crystal; system; theory; remark; Bader charge of the reacting Ni atom at the transition state [e]; Bader charge of the reacting Al atom at the transition state [e]; Bader charge of the reacting Ru atom at the transition state [e]
clean NiAl(110) surface; reaction Ru(tmm)(CO)3 → Ru(CO)3* + tmm* (Ru(tmm)(CO)3 = tricarbonyl(trimethylenemethane)ruthenium), 0.92 nm² cell; r2SCAN+rVV10; "the saddle covers only part of the step; the saddle may be that of another motion"; -1.36; 1.61; -0.27